Computed values

Crystal	Symmetry	Theory	Volume [Å³ per atom]
BaInF5	Pmc21	r2SCAN	14.5